Simulation summary

DFT-PBEsol run on GaP, 2D slab finished: ionization energy = 5.39 eV
rev-vdW-DF2 run on ordered Sn0.5Ge0.5Bi2Te4, 2D slab, +0.75% uniaxial strain in its plane, at right angles to a shortest lattice vector finished: ionization energy = 5.07 eV
DFT-r2SCAN run on WS2, 2D slab finished: ionization energy = 5.92 eV
DFT-PBE run on Hf4PtS8TeSe, sheet, +0.75% biaxial strain in its plane finished: ionization energy = 5.18 eV